First-principles data

[PBE+rVV10L] HfWO4 (hafnium tungsten oxide) (space group P4/mmm, No. 123): energy of formation = -2.49 eV/atom
[PBE] Ga2Al2PSb3 (space group Pm): energy of formation = -0.20 eV/atom
[PBE+U] Rb2Mn3HfF12 (rubidium manganese hafnium fluoride) (space group R-3m, No. 166): energy of formation = -3.33 eV/atom
[PBEsol] ZrPt6Si6 (zirconium platinum silicide) (space group P6/mmm, No. 191): energy of formation = -0.48 eV/atom
[MS2] PbSnBr6 (lead tin bromide) (space group P312, No. 149) (remark: doubtful: it includes the strain energy of another functional's geometry): energy of formation = -0.85 eV/atom
[MACE-MPA-0+D3(BJ) (machine-learned potential)] Mg4TiSnO8 (space group P2/m): energy of formation = -2.76 eV/atom
[PBEsol] PbYGaO4 (lead yttrium gallium oxide) (space group I4mm, No. 107) (remark: doubtful: it relaxed to a cell whose proportions differ from the given one's by over 8%): energy of formation = -2.24 eV/atom
[vdW-DF-cx] HfVAlC (hafnium vanadium aluminum carbide) (space group P-6m2, No. 187), P3m1 order with 0% unlike pairs (remark: doubtful: it includes the strain energy of another functional's geometry): energy of formation = -0.57 eV/atom
[SevenNet-0 (machine-learned potential)] BaKI2Br (space group P4/mmm, No. 123): energy of formation = -1.79 eV/atom
[LDA] Ta3Hf3C4Ge2 (space group P3m1, No. 156): energy of formation = 0.00 eV/atom
[r²SCAN] Gd2Au2GaBi (space group P-6m2) (remark: doubtful: it includes the strain energy of another functional's geometry): energy of formation = -0.68 eV/atom
[PBEsol] TaWS3Se, atomically thin sheet: energy of formation = -0.91 eV/atom
[PET-OMAD-S (machine-learned potential)] Ta5C6 (tantalum carbide) (space group P6_3/mcm, No. 193): energy of formation = -0.22 eV/atom
[r²SCAN] TaNbO5 (tantalum niobium oxide) (space group P2_1/m, No. 11) (remark: doubtful: it includes the strain energy of another functional's geometry): energy of formation = -3.02 eV/atom
[PBE] TiO2 (space group P6222) (remark: doubtful): energy of formation = -3.02 eV/atom; vs measured: TiO2 (rutile, P42/mnm): formation enthalpy = -944 kJ/mol (298.15 K)
[PBE] AgNaN2O4 (space group Cm, No. 8): energy of formation = -0.51 eV/atom